Computed values

formula  symmetry  system  theory  remark  result  lab value
K2TiO3  No. 63  -  r²SCAN  -  root mean square displacement (RMSD) of O along the crystallographic a axis at 298 K 0.128 angstrom; O rms displacement from equilibrium along b, ⟨u_b²⟩^(1/2), at 298 K 0.123 angstrom; rms thermal displacement of O atoms parallel to c at 298 K 0.124 angstrom  -
Sr4Zr3O10  No. 139  conduction electrons  HSE06 with spin–orbit coupling  -  maximum S²σ/τ at room temperature 5.7 ×10¹⁰ W/(m K² s); maximum S²σ/τ at 600 K 14 ×10¹⁰ W/(m K² s); maximum S²σ/τ at 900 K 29 ×10¹⁰ W/(m K² s)  -
MnRhP  No. 189  -  r²SCAN  -  mean onsite force constant of the manganese atoms 101 N/m; mean onsite force constant of the rhodium atoms 166 N/m; mean onsite force constant of the phosphorus atoms 176 N/m  -
Ga2Te2S  Imm2  -  r²SCAN with spin–orbit coupling  -  thermoelectric power of the undoped crystal parallel to the a axis at 900 K -316 μV K⁻¹; thermopower S (undoped, b direction, 900 K) -625 μV K⁻¹; Seebeck tensor component Scc at 900 K without doping -60 μV K⁻¹  -
La2ScAlO6  P21/c  at 600 K  r²SCAN  -  frequency ω at which the normalized cumulative κL reaches 50% 68 cm⁻¹; frequency ω at which the normalized cumulative κL reaches 90% 406 cm⁻¹  -
glaserite-type K3LuV2O8  -  -  r²SCAN  has imaginary modes  most negative phonon frequency -48 cm⁻¹; highest lattice vibrational frequency 1011 cm⁻¹; highest zone-centre LO frequency 1011 cm⁻¹  -
hexagonal ZnTe  No. 186  conduction electrons  HSE06 with spin–orbit coupling  -  thermoelectric power at 900 K and a carrier density of 1e+18 cm⁻³ -510 μV K⁻¹; thermoelectric power at 900 K and a carrier density of 1e+19 cm⁻³ -330 μV K⁻¹; thermoelectric power at 900 K and a carrier density of 1e+20 cm⁻³ -212 μV K⁻¹; thermoelectric power at 900 K and a carrier density of 1e+21 cm⁻³ -128 μV K⁻¹  -
CsCa(NO2)3  No. 146  conduction electrons  HSE06 with spin–orbit coupling  The electrons are so heavy that they may hop rather than move in bands, which the calculation assumes  thermoelectric power at 600 K and a carrier density of 1e+18 cm⁻³ -816 μV K⁻¹; thermoelectric power at 600 K and a carrier density of 1e+19 cm⁻³ -618 μV K⁻¹; thermoelectric power at 600 K and a carrier density of 1e+20 cm⁻³ -420 μV K⁻¹; thermoelectric power at 600 K and a carrier density of 1e+21 cm⁻³ -223 μV K⁻¹  -
Ca2Si5N8  No. 9  -  r²SCAN  signs depend on the cell's orientation  piezoelectric charge coefficient d11 0.0 pC/N; piezoelectric charge coefficient d12 -0.1 pC/N; piezoelectric charge coefficient d13 -0.2 pC/N; piezoelectric charge coefficient d15 -0.5 pC/N; piezoelectric charge coefficient d24 0.1 pC/N; piezoelectric charge coefficient d26 1.0 pC/N  -
Ba4Sn2O  No. 11  p-type conduction  r²SCAN with spin–orbit coupling  The undoped crystal's own electrons and holes change the coefficient by 10 μV/K or more up to 10²⁰ per cm³ at 300 K, up to 10²⁰ at 600 K and up to 10²⁰ at 900 K, and the second set's often at heavier doping and lower temperature too. Those values, of which some even have their sign reversed, hang on the overlap, and on giving electrons and holes the same relaxation time. r2SCAN can close a real gap. HSE06 gives these bands no gap  thermoelectric power at 900 K and a carrier density of 1e+18 cm⁻³ -22 μV K⁻¹; thermoelectric power at 900 K and a carrier density of 1e+19 cm⁻³ -20 μV K⁻¹; thermoelectric power at 900 K and a carrier density of 1e+20 cm⁻³ -2 μV K⁻¹; thermoelectric power at 900 K and a carrier density of 1e+21 cm⁻³ 33 μV K⁻¹  -
Cu2CdGeSe4  Pmn21  -  r²SCAN  -  E_above_hull 6 meV atom⁻¹; E_coh 3.27 eV/atom; D_calc 5.64 g/cm^3  density = 5.638 g/cm³ (β, orthorhombic)
HfPtGe  Pnma  -  HSE06 with spin–orbit coupling  -  ni(300 K) 6.2e+19 cm^-3; ni(600 K) 1e+20 cm^-3; ni(900 K) 1.8e+20 cm^-3  -
MgZn3Te4  No. 121  conduction electrons  r²SCAN with spin–orbit coupling  -  thermoelectric power at 600 K and a carrier density of 1e+18 cm⁻³ -357 μV K⁻¹; thermoelectric power at 600 K and a carrier density of 1e+19 cm⁻³ -186 μV K⁻¹; thermoelectric power at 600 K and a carrier density of 1e+20 cm⁻³ -108 μV K⁻¹  -
La2ZrPd9  No. 123  -  r²SCAN  -  Drude plasma energy 3.9 eV; root-mean-square Fermi velocity 0.65 ×10⁶ m/s; N_↑(EF) + N_↓(EF) 0.24 per eV per atom; dimensionless electron–phonon coupling (EPC) strength λ 0.13; transport electron-phonon coupling constant 0.14; phonon energy at which the cumulative transport electron-phonon coupling reaches half its total 14 meV  -
SnP2O7  No. 2  T = 300 K  r²SCAN  -  a-axis lattice thermal conductivity of a single 100 nm grain 3.2 W m⁻¹ K⁻¹; lattice thermal conductivity along the b axis within a single 100 nm grain 3.0 W m⁻¹ K⁻¹; grain-interior phonon thermal conductivity parallel to c at 100 nm grain size 2.6 W m⁻¹ K⁻¹  -
Cu2HgGeTeS3  Cm  electrons  HSE06 with spin–orbit coupling  -  thermoelectric power at 600 K and a carrier density of 1e+18 cm⁻³ -345 μV K⁻¹; thermoelectric power at 600 K and a carrier density of 1e+19 cm⁻³ -178 μV K⁻¹; thermoelectric power at 600 K and a carrier density of 1e+20 cm⁻³ -85 μV K⁻¹  -